Compound  Case  Method  Remark  Result
gaseous ethylbenzene (PhEt)  C atom (bonded to H and 2 C; the highest in binding energy of 3 such; one of 2 alike), isolated molecule  RPBE ΔSCF on r2SCAN+rVV10 geometries  -  C 1s BE (vs. E<sub>vac</sub>, one-point calibration to experiment) 290.01 eV; ΔBE(C 1s) vs. gas-phase CH<sub>4</sub> (reference C bonded to 4 H) -0.83 eV
pristine Ru(0001)  C atom (bonded to 3 C and Ru; one of 2 alike) of intact adsorbed tricarbonyl(2,3-dimethylbutadiene)ruthenium, coverage 0.99 per nm²  RPBE ΔSCF on r2SCAN+rVV10 geometries  its lab check passed, but had no case like this; at best metastable, as a reacted form is lower; a charge-transfer final state, so the main line may lie higher  C 1s core-electron binding energy (CEBE) from E<sub>F</sub> on a scale anchored to one measured line 284.81 eV
clean amorphous InGaZnO<sub>4</sub> surface  C atom (bonded to 3 H and C; C-C 1.52 Å) of intact adsorbed AlMe2(OiPr), coverage 0.86 per nm²  PBEsol ΔSCF on r2SCAN+rVV10 geometries  its lab check passed, but had no case like this; one small patch, and a learned potential made the glass  C 1s XPS binding energy referred to the vacuum level of the surface before adsorption and calibrated to a single measured peak 289.96 eV
Si(100)-(2×1) with the dangling bond of every dimer atom saturated by one H  C atom (in C11H21O2; bonded to 3 H and C; one of 6 alike) of reacted 2,2,6,6-tetramethyl-3,5-heptanedione (enol) (turned into C11H21O2 (with H from the slab, on Si)), coverage 0.42 per nm²  r2SCAN ΔSCF on r2SCAN+rVV10 geometries  its lab check passed, but had no case like this; other products may be lower  C 1s XPS binding energy referred to the vacuum level of the surface before adsorption and calibrated to a single measured peak 289.42 eV
α-cristobalite SiO<sub>2</sub>(101) with 4.9 Q³ silanols/nm²  C atom (in C7H5O2Ru; bonded to H, 2 C and Ru; one of 5 alike) of the adsorbed product of the step O-H* + RuCpEt(CO)2 → O-Ru(C5H5)(CO)2* + C2H6, coverage 0.61 per nm²  r2SCAN ΔSCF on r2SCAN+rVV10 geometries  its lab check passed, but had no case like this; the product may have lower forms  C 1s XPS binding energy referred to the vacuum level of the surface before adsorption and calibrated to a single measured peak 291.38 eV
bare W(110)  C atom (in C6H6N; bonded to H and 2 C, and to W of the surface; C-C 1.46 to 1.47 Å, C-surface W 2.18 Å; one of 3 alike) of the adsorbed product of the step aniline → NHPh* + H* (aniline dissociates at a bond to H), coverage 0.88 per nm²  r2SCAN ΔSCF on r2SCAN+rVV10 geometries  its lab check passed, but had no case like this; the product may have lower forms  C 1s core-electron binding energy (CEBE) from E<sub>F</sub> on a scale anchored to one measured line 283.92 eV
clean CoSi<sub>2</sub>(111) surface with Si–Co–Si trilayer termination  C atom (in C4F5; bonded to F and 2 C) of reacted hexafluorobutadiene (split into C4F5 (on Co and Si) and F (on Si)), coverage 0.91 per nm²  RPBE ΔSCF on r2SCAN+rVV10 geometries  its lab check passed, but had no case like this; other products may be lower  C 1s core-electron binding energy (CEBE) from E<sub>F</sub> on a scale anchored to one measured line 285.09 eV
pristine Al(111)  C atom (in CH3; bonded to 3 H, and to Al of the surface) of reacted GaMe3 (split into C2H6Ga (on Al) and CH3 (on Al)), coverage 0.91 per nm²  PBEsol ΔSCF on r2SCAN+rVV10 geometries  its lab check passed, but had no case like this; other products may be lower  C 1s core-electron binding energy (CEBE) from E<sub>F</sub> on a scale anchored to one measured line 283.19 eV
gaseous bis(acetylacetonato)zinc (Zn(acac)2)  C atom (bonded to 3 H and C; one of 4 alike), isolated molecule  PBEsol ΔSCF on r2SCAN+rVV10 geometries  its lab check passed, but lacked some of these elements  C 1s BE (vs. E<sub>vac</sub>, one-point calibration to experiment) 290.62 eV; ΔBE(C 1s) vs. gas-phase CH<sub>4</sub> (reference C bonded to 4 H) -0.22 eV
gaseous (cyclopentadienyl)indium (InCp)  C atom (bonded to H, 2 C and In; one of 5 alike), isolated molecule  HSE06 ΔSCF on r2SCAN+rVV10 geometries  its lab check passed, but lacked some of these elements  C 1s BE (vs. E<sub>vac</sub>, one-point calibration to experiment) 289.88 eV; ΔBE(C 1s) vs. gas-phase CH<sub>4</sub> (reference C bonded to 4 H) -0.96 eV
gaseous tris(isopropylcyclopentadienyl)lanthanum (La(iPrCp)3)  C atom (bonded to H and 3 C; one of 3 alike), isolated molecule  PBEsol ΔSCF on r2SCAN+rVV10 geometries  its lab check passed, but lacked some of these elements  C 1s BE (vs. E<sub>vac</sub>, one-point calibration to experiment) 290.65 eV; ΔBE(C 1s) vs. gas-phase CH<sub>4</sub> (reference C bonded to 4 H) -0.19 eV
clean α-Al<sub>2</sub>O<sub>3</sub>(0001)  C atom (bonded to 3 H and Al, and to Al of the surface; one of 2 alike) of intact adsorbed AlMe2Cl, coverage 0.73 per nm²  HSE06 ΔSCF on r2SCAN+rVV10 geometries  its lab check passed, but had no case like this  C 1s XPS binding energy referred to the vacuum level of the surface before adsorption and calibrated to a single measured peak 289.54 eV